First-principles data

crystal & case & functional & remark & ⁶⁹Ga Fermi-contact hyperfine constant [MHz] & smallest-magnitude ⁶⁹Ga A-tensor principal value [MHz] & ⁶⁹Ga hyperfine coupling A$_{yy}$ (intermediate-magnitude principal value) [MHz] & ⁶⁹Ga HFC tensor principal value of greatest magnitude [MHz] \\
\hline
amorphous Ga$_2$O$_3$ & Ga atom (neighbours O at 1.85, 1.88, 1.89, 1.92 and 2.22 Å; nearest metal Ga at 2.80 Å; 4.99 Å from the defect) at an O vacancy (charge +1; the missing O was bonded to 3 Ga; nearest metals Ga at 1.6 Å, Ga at 2.8 Å, Ga at 2.9 Å, Ga at 3.2 Å and Ga at 3.3 Å) & HSE06 on r2SCAN geometries & not checked against measurements; a learned potential made the glass; this method's Ga and In couplings were 30 to 70% too small in two measured radicals; the isotropic part lacks core polarization; this form is never the stable one in HSE06 & 69.1 & 66.8 & 67.0 & 73.5 \\
amorphous InGaZnO$_4$ generated with a cooling rate of 3 K/ps & Ga atom (neighbours O at 1.84, 1.85, 1.89 and 2.03 Å; nearest metal Ga at 2.73 Å; 1.61 Å from the defect) at an O vacancy (charge +1; the missing O was bonded to 1 In, 1 Ga and 1 Zn; nearest metals Ga at 1.6 Å, Zn at 1.8 Å, In at 2.0 Å, Zn at 3.4 Å and In at 3.4 Å) & HSE06 on r2SCAN geometries & not checked against measurements; a learned potential made the glass; this method's Ga and In couplings were 30 to 70% too small in two measured radicals; the isotropic part lacks core polarization; this form is never the stable one in HSE06 & 606 & 584 & 585 & 650 \\
a-Ga-Zn-O (cation ratio Ga:Zn = 5:1) & Ga atom (neighbours O at 1.89, 1.91, 1.94, 2.00 and 2.04 Å; nearest metal Zn at 2.99 Å; 4.45 Å from the defect) at an O vacancy (charge +1; the missing O was bonded to 2 Ga and 1 Zn; nearest metals Ga at 1.6 Å, Zn at 2.0 Å, Ga at 2.5 Å, Ga at 2.8 Å and Ga at 3.2 Å) & r²SCAN & not checked against measurements; a learned potential made the glass; this method's Ga and In couplings were 30 to 70% too small in two measured radicals; the isotropic part lacks core polarization; this form is never the stable one in HSE06 & 120 & 117 & 117 & 125 \\
a-In-Ga-O (cation ratio In:Ga = 1:5) & Ga atom (neighbours O at 1.81, 1.86, 1.87 and 1.89 Å; nearest metal Ga at 2.89 Å; 4.01 Å from the defect) at an O vacancy (charge +1; the missing O was bonded to 3 Ga; nearest metals Ga at 1.2 Å, Ga at 1.8 Å, Ga at 3.3 Å, Ga at 3.6 Å and Ga at 3.6 Å) & r²SCAN & not checked against measurements; a learned potential made the glass; this method's Ga and In couplings were 30 to 70% too small in two measured radicals; the isotropic part lacks core polarization; this form is never the stable one in HSE06 & 408 & 396 & 396 & 431 \\
a-Ga-Zn-O (cation ratio Ga:Zn = 1:1) & Ga atom (neighbours O at 1.85, 1.87, 1.96 and 2.24 Å; nearest metal Ga at 2.89 Å; 1.81 Å from the defect) with the most spin in its sphere at an O vacancy (charge +1; the missing O was bonded to 2 Ga and 1 Zn; nearest metals Ga at 1.8 Å, Ga at 1.9 Å, Zn at 2.6 Å, Ga at 3.5 Å and Ga at 3.8 Å) & LAK on r2SCAN geometries & not checked against measurements; a learned potential made the glass; the isotropic part lacks core polarization; this form is never the stable one in HSE06 & 1235 & 1178 & 1180 & 1348 \\
amorphous oxide with a metal composition of In:Ga:Zn = 1:3:6 & Ga atom (neighbours O at 1.81, 1.82 and 1.93 Å; nearest metal Ga at 2.65 Å; 1.89 Å from the defect) with the most spin in its sphere at an O vacancy holding one H (charge 0; as H on metal; the missing O was bonded to 1 In, 2 Ga and 1 Zn; nearest metals Ga at 1.7 Å, Ga at 1.9 Å, Zn at 1.9 Å, In at 2.6 Å and Ga at 3.2 Å) & HSE06 on r2SCAN geometries & not checked against measurements; a learned potential made the glass; this method's Ga and In couplings were 30 to 70% too small in two measured radicals; the isotropic part lacks core polarization; this form is never the stable one in HSE06 & 1046 & 984 & 989 & 1166 \\
amorphous Ga-Zn oxide (Ga:Zn = 2:1) & Ga atom (neighbours O at 1.87, 1.91 and 1.95 Å; nearest metal Ga at 3.17 Å; 1.51 Å from the defect) with the most spin in its sphere at an O vacancy (charge +1; the missing O was bonded to 2 Ga and 1 Zn; nearest metals Ga at 1.5 Å, Zn at 2.3 Å, Ga at 2.4 Å, Ga at 3.0 Å and Ga at 3.1 Å) & LAK on r2SCAN geometries & not checked against measurements; a learned potential made the glass; the isotropic part lacks core polarization; this form is never the stable one in HSE06 & 3253 & 3179 & 3180 & 3402 \\